With r2SCAN+rVV10, we obtain for FeScGeSe5 [P-1] a computed least direct gap of 0.90 eV.
Calculations on the (01-18) surface of CsRb2TlAt4 [R-3m] with r2SCAN+rVV10 yield an ionization energy of 5.0 eV.
With r2SCAN+U, we obtain for BaMo₂O₄ [#18] a largest atomic moment of 1.72 μB and a magnetisation of 0.00 T.
With r2SCAN+U, we obtain for Ti₂Si₂O₇ [#14] a computed band gap of 2.1 eV.